Simulation summary

Formula, Symmetry, Case, Theory, Remark, Configurational energy relative to the ordered C2/m structure containing 50% unlike pairs [meV/atom]
Ta2Nb4C3, C2/m, C2/m order with 44% unlike pairs, DFT (PBE), doubtful: it includes the strain energy of another functional's geometry, -0.874
In5Al3N8, C2/m, C2/m order with 58% unlike pairs, DFT (r2SCAN), -, 10.83
Sc2InN3, C2/m, C2/m order with 44% unlike pairs, DFT-LDA, doubtful: it includes the strain energy of another functional's geometry, -5.590